First-principles data

Sn$_5$O$_8$ [P4$_2$/m, tetragonal]
functional: r2SCAN
volume per atom: 14.4 A^3/atom

Na$_3$HTe [Pnma, orthorhombic]
functional: HSE06
calculated E$_{gap}$: 3.24 eV

Pd$_6$TiSc [Fm$\bar{3}$m, cubic]
functional: r2SCAN
volume per atom: 15.2 A^3/atom

Ge$_3$As$_4$ [Pnma, orthorhombic]
functional: HSE06
calculated E$_{gap}$: 1.28 eV